Computed values

We ran r2SCAN meta-GGA on TiNbC2 [R-3m] and found that its line resistivity at 8 nm linewidth and 300 K (square cross-section, r2SCAN with any spin-orbit coupling correction) is 32.7 μΩ-cm, its τ_Drude (300 K, r2SCAN, SOC-corrected where applicable) is 7.4 fs, its Ziman resistivity ρe-ph at T = 77 K is 1.41 μΩ-cm, its unscreened plasma frequency (r2SCAN, spin-orbit corrected where applicable) is 5.92 eV, its (1/ρ)(dρ/dT) of the phonon-limited resistivity at 300 K in r2SCAN with any SOC correction is 0.465 % per K and its resistivity along the most resistive direction divided by that along the least resistive (r²SCAN, any spin-orbit correction included) is 1.06. When Y2Ge [Cmcm] (spin-orbit: if heavy) is calculated with r2SCAN meta-GGA, the line resistivity at 8 nm linewidth and 300 K (square cross-section, r2SCAN with any spin-orbit coupling correction) is 95.3 μΩ-cm.